{"compound": "monoclinic Y4Te3S4", "space_group": "C2/m", "system": "+2.4% shear strain between [100] and [010]", "method": "DFT (r2SCAN)", "minimum optical phonon frequency ω_min at the Γ point (imaginary modes negative) [cm^-1]": 14.24, "⟨ε∞⟩": 7.442, "zero-frequency electronic refractive index (directional average)": 2.728}
{"compound": "hexagonal ordered Mg0.5Zn1.5Pd", "space_group": "P6/mmm", "method": "r2SCAN+rVV10", "volume per atom [Å^3/atom]": 16}
{"compound": "Cs2PbF6", "space_group": "P-3m1", "method": "hybrid DFT (HSE06)", "volume per atom [Å^3/atom]": 21}
{"compound": "monoclinic AlGa2PO7", "space_group": "Cm", "method": "DFT (r2SCAN)", "minimum optical phonon frequency ω_min at the Γ point (imaginary modes negative) [cm^-1]": 75.53, "⟨ε∞⟩": 3.056, "zero-frequency electronic refractive index (directional average)": 1.748}
{"compound": "trigonal CaAg2Se2", "space_group": "P-3m1", "method": "DFT (r2SCAN)", "ρ [g cm⁻³]": 5.925, "mean distance to the closest neighbouring atom [Å]": 2.794, "lattice parameter a [Å]": 4.336, "unit-cell edge length c [Å]": 7.121, "avg. NN distance at the Ca site (6 neighbors) [Å]": 2.976}
{"compound": "triclinic Cd2MgZn3S6", "space_group": "P1", "method": "DFT (PBEsol)", "directionally averaged hole effective mass (harmonic mean) [m0]": 0.381, "Voigt–Reuss–Hill shear modulus [GPa]": 24.43, "Hill Young's modulus EH [GPa]": 65.50, "maximum zone-centre vibrational frequency of the computational cell [cm^-1]": 363.7, "energy of mixing ΔE_mix (reference states: CdZn2S3 and CdMg2S3, both in space group Cc) [meV/atom]": 4.617, "VRH Poisson's ratio": 0.340}
{"compound": "orthorhombic BaCaIn2N2", "space_group": "Imma", "method": "DFT (PBEsol)", "enthalpy of formation [eV atom⁻¹]": -0.5}
{"compound": "rhombohedral CsCl3", "space_group": "R-3m", "method": "HISS", "conduction-band effective mass [m0]": 0.90}
{"compound": "InGa3P3Sb", "space_group": "Pm", "system": "+6.75% shear strain between [010] and [100]", "method": "DFT (r2SCAN)", "remark": "without LO-TO splitting", "top zone-centre optical mode [cm^-1]": 346}
{"compound": "orthorhombic WRuCoNi", "space_group": "Pmmm", "system": "+1% biaxial strain in the (001) plane", "method": "OFR2", "magnetization M [μ_B/atom]": 0.2}
{"compound": "trigonal InAl3N2As2", "space_group": "P3m1", "system": "at 20 GPa", "method": "vdW-DF3-opt1", "theoretical band gap [eV]": 0.0}
{"compound": "monoclinic Zr2N2O", "space_group": "C2/m", "method": "SevenNet-l3i5 (machine-learned potential)", "minimum optical phonon frequency ω_min at the Γ point (imaginary modes negative) [cm^-1]": 114.3}